Crystal	Functional	Remark	lg(k$_{fwd}$/s⁻¹) at 200 °C	lg(k$_{fwd}$/s⁻¹) at 300 °C	lg(k$_{fwd}$/s⁻¹) at 400 °C	log10 of the reverse rate constant in s⁻¹ at 300 °C, per site at unit coverages
loss of one H atom from adsorbed COOH to the surface, forming CO$_2$* and H*, on Al-terminated Ni$_2$Al$_3$(10$\bar{1}$1)	harmonic transition-state theory on r2SCAN+rVV10//rev-vdW-DF2	the same calculation in rev-vdW-DF2 missed its lab check on barriers	3.5	5.1	6.2	-3.3